Simulation summary

When rhombohedral ZnInPS (R3m) (at 300 K) is calculated with r2SCAN meta-GGA, the size of cubic forces relative to harmonic forces in per cent for classical thermal motion is 19, the percentage contribution of four-phonon processes to the scattering of heat-carrying phonons is 15 and the coherence contribution to lattice thermal conductivity in percent is 1. We ran r²SCAN+rVV10 on orthorhombic Cl5 Pr1 Rb2 (Pnma, no. 62) (at 300 K) and found that its size of cubic forces relative to harmonic forces in per cent for classical thermal motion is 26, its percentage contribution of four-phonon processes to the scattering of heat-carrying phonons is 13 and its coherence contribution to lattice thermal conductivity in percent is 27. We ran r2SCAN meta-GGA on monoclinic Sr$_{2}$(O$_{2}$)F$_{2}$ (C2/m) (at 300 K) and found that its size of cubic forces relative to harmonic forces in per cent for classical thermal motion is 22, its percentage contribution of four-phonon processes to the scattering of heat-carrying phonons is 12 and its coherence contribution to lattice thermal conductivity in percent is 5. When orthorhombic Ba$_{2}$LaF$_{6}$ (Immm) (at 300 K) is calculated with r2SCAN meta-GGA, the size of cubic forces relative to harmonic forces in per cent for classical thermal motion is 24, the percentage contribution of four-phonon processes to the scattering of heat-carrying phonons is 8 and the coherence contribution to lattice thermal conductivity in percent is 9. When orthorhombic AgAsS (Pnma) (at 300 K) is calculated with r2SCAN meta-GGA, the size of cubic forces relative to harmonic forces in per cent for classical thermal motion is 22, the percentage contribution of four-phonon processes to the scattering of heat-carrying phonons is 27 and the coherence contribution to lattice thermal conductivity in percent is 13. We ran r²SCAN+rVV10 on rhombohedral diindium triselenide (R$\bar{3}$c) (at 300 K) and found that its size of cubic forces relative to harmonic forces in per cent for classical thermal motion is 20, its percentage contribution of four-phonon processes to the scattering of heat-carrying phonons is 8 and its coherence contribution to lattice thermal conductivity in percent is 11. We ran r²SCAN+rVV10 on SrMn2Sb2 (P-3m1) (at 300 K) and found that its size of cubic forces relative to harmonic forces in per cent for classical thermal motion is 22, its percentage contribution of four-phonon processes to the scattering of heat-carrying phonons is 8 and its coherence contribution to lattice thermal conductivity in percent is 1. We ran r2SCAN meta-GGA on tetragonal lead-tin yellow type I (P4$_{2}$/mbc) (at 600 K) and found that its size of cubic forces relative to harmonic forces in per cent for classical thermal motion is 24, its percentage contribution of four-phonon processes to the scattering of heat-carrying phonons is 21 and its coherence contribution to lattice thermal conductivity in percent is 22. When GaNbO4 (P2/c) (at 600 K) is calculated with r2SCAN meta-GGA, the size of cubic forces relative to harmonic forces in per cent for classical thermal motion is 19, the percentage contribution of four-phonon processes to the scattering of heat-carrying phonons is 9 and the coherence contribution to lattice thermal conductivity in percent is 23. We ran r²SCAN+U on tetragonal Sr$_{3}$MnTiO$_{7}$ (I4mm) (at 300 K) and found that its size of cubic forces relative to harmonic forces in per cent for classical thermal motion is 14, its percentage contribution of four-phonon processes to the scattering of heat-carrying phonons is 9 and its coherence contribution to lattice thermal conductivity in percent is 10. When orthorhombic BaDyCuTe$_{3}$ (Cmcm) (at 600 K) is calculated with r²SCAN+rVV10, the size of cubic forces relative to harmonic forces in per cent for classical thermal motion is 30, the percentage contribution of four-phonon processes to the scattering of heat-carrying phonons is 22 and the coherence contribution to lattice thermal conductivity in percent is 21. When α-TeO2 (P41212) (at 600 K) is calculated with r2SCAN meta-GGA, the size of cubic forces relative to harmonic forces in per cent for classical thermal motion is 21, the percentage contribution of four-phonon processes to the scattering of heat-carrying phonons is 15 and the coherence contribution to lattice thermal conductivity in percent is 28. When orthorhombic InGaS$_{3}$ (Cmc2$_{1}$) (at 600 K) is calculated with r²SCAN+rVV10, the size of cubic forces relative to harmonic forces in per cent for classical thermal motion is 26, the percentage contribution of four-phonon processes to the scattering of heat-carrying phonons is 10 and the coherence contribution to lattice thermal conductivity in percent is 6. We ran r²SCAN+U on Ba3Mn2ZrO9 (P63/mmc) (at 300 K) and found that its size of cubic forces relative to harmonic forces in per cent for classical thermal motion is 13, its percentage contribution of four-phonon processes to the scattering of heat-carrying phonons is 5 and its coherence contribution to lattice thermal conductivity in percent is 8. We ran r²SCAN+U on Mn3O4 (Pbcm) (at 600 K) and found that its size of cubic forces relative to harmonic forces in per cent for classical thermal motion is 21, its percentage contribution of four-phonon processes to the scattering of heat-carrying phonons is 19 and its coherence contribution to lattice thermal conductivity in percent is 33. We ran r²SCAN+U on NiTi2O5 (C2/c) (at 300 K) and found that its size of cubic forces relative to harmonic forces in per cent for classical thermal motion is 15, its percentage contribution of four-phonon processes to the scattering of heat-carrying phonons is 5 and its coherence contribution to lattice thermal conductivity in percent is 8. When tetragonal HfZr$_{3}$O$_{8}$ (I$\bar{4}$2m) (at 300 K) is calculated with r2SCAN meta-GGA, the size of cubic forces relative to harmonic forces in per cent for classical thermal motion is 12, the percentage contribution of four-phonon processes to the scattering of heat-carrying phonons is 13 and the coherence contribution to lattice thermal conductivity in percent is 23. When PdPtS2 (Pmmm) (at 600 K) is calculated with r2SCAN meta-GGA, the size of cubic forces relative to harmonic forces in per cent for classical thermal motion is 20, the percentage contribution of four-phonon processes to the scattering of heat-carrying phonons is 16 and the coherence contribution to lattice thermal conductivity in percent is 0.00. We ran r²SCAN+U+rVV10 on monoclinic MoSeCl$_{3}$ (C2/c) (at 300 K) and found that its size of cubic forces relative to harmonic forces in per cent for classical thermal motion is 18, its percentage contribution of four-phonon processes to the scattering of heat-carrying phonons is 13 and its coherence contribution to lattice thermal conductivity in percent is 10. We ran r2SCAN meta-GGA on cubic Ba$_{2}$HfSnO$_{6}$ (Fm$\bar{3}$m) (at 300 K) and found that its size of cubic forces relative to harmonic forces in per cent for classical thermal motion is 14, its percentage contribution of four-phonon processes to the scattering of heat-carrying phonons is 11 and its coherence contribution to lattice thermal conductivity in percent is 4. We ran r²SCAN+rVV10 on cubic Au$_{3}$TaTe$_{4}$ (P$\bar{4}$3m) (at 300 K) and found that its size of cubic forces relative to harmonic forces in per cent for classical thermal motion is 22, its percentage contribution of four-phonon processes to the scattering of heat-carrying phonons is 19 and its coherence contribution to lattice thermal conductivity in percent is 3. We ran r²SCAN+rVV10 on monoclinic Sr$_{5}$As$_{2}$P$_{6}$ (C2/m) (at 300 K) and found that its size of cubic forces relative to harmonic forces in per cent for classical thermal motion is 18, its percentage contribution of four-phonon processes to the scattering of heat-carrying phonons is 9 and its coherence contribution to lattice thermal conductivity in percent is 4. When CaNi(CO3)2 (R-3) (at 600 K) is calculated with r²SCAN+U, the size of cubic forces relative to harmonic forces in per cent for classical thermal motion is 18, the percentage contribution of four-phonon processes to the scattering of heat-carrying phonons is 19 and the coherence contribution to lattice thermal conductivity in percent is 15. We ran r2SCAN meta-GGA on CuAlTeSe (Cc) (at 600 K) and found that its size of cubic forces relative to harmonic forces in per cent for classical thermal motion is 28, its percentage contribution of four-phonon processes to the scattering of heat-carrying phonons is 22 and its coherence contribution to lattice thermal conductivity in percent is 5. We ran r2SCAN meta-GGA on A15 Mo3Pt (Pm-3n) (at 300 K) and found that its size of cubic forces relative to harmonic forces in per cent for classical thermal motion is 14, its percentage contribution of four-phonon processes to the scattering of heat-carrying phonons is 4 and its coherence contribution to lattice thermal conductivity in percent is 5. We ran r2SCAN meta-GGA on orthorhombic BaNd$_{2}$O$_{4}$ (Pnma) (at 300 K) and found that its size of cubic forces relative to harmonic forces in per cent for classical thermal motion is 17, its percentage contribution of four-phonon processes to the scattering of heat-carrying phonons is 11 and its coherence contribution to lattice thermal conductivity in percent is 15. When monoclinic MgZn$_{3}$O$_{4}$ (Cm) (at 300 K) is calculated with r2SCAN meta-GGA, the size of cubic forces relative to harmonic forces in per cent for classical thermal motion is 21, the percentage contribution of four-phonon processes to the scattering of heat-carrying phonons is 8 and the coherence contribution to lattice thermal conductivity in percent is 1. When orthorhombic BaSnOTe (Pnma) (at 300 K) is calculated with r²SCAN+rVV10, the size of cubic forces relative to harmonic forces in per cent for classical thermal motion is 21, the percentage contribution of four-phonon processes to the scattering of heat-carrying phonons is 13 and the coherence contribution to lattice thermal conductivity in percent is 15. When monoclinic AgMgGaTe$_{3}$ (Cm) (at 300 K) is calculated with r²SCAN+rVV10, the size of cubic forces relative to harmonic forces in per cent for classical thermal motion is 23, the percentage contribution of four-phonon processes to the scattering of heat-carrying phonons is 26 and the coherence contribution to lattice thermal conductivity in percent is 3. We ran r²SCAN+rVV10 on monoclinic YInS$_{3}$ (P2$_{1}$/m) (at 300 K) and found that its size of cubic forces relative to harmonic forces in per cent for classical thermal motion is 19, its percentage contribution of four-phonon processes to the scattering of heat-carrying phonons is 31 and its coherence contribution to lattice thermal conductivity in percent is 9. When rhombohedral TlBS$_{2}$ (R$\bar{3}$m) (at 600 K) is calculated with r2SCAN meta-GGA, the size of cubic forces relative to harmonic forces in per cent for classical thermal motion is 23, the percentage contribution of four-phonon processes to the scattering of heat-carrying phonons is 26 and the coherence contribution to lattice thermal conductivity in percent is 54. We ran r2SCAN meta-GGA on orthorhombic MgZnHfO$_{4}$ (Imma) (at 600 K) and found that its size of cubic forces relative to harmonic forces in per cent for classical thermal motion is 24, its percentage contribution of four-phonon processes to the scattering of heat-carrying phonons is 9 and its coherence contribution to lattice thermal conductivity in percent is 10.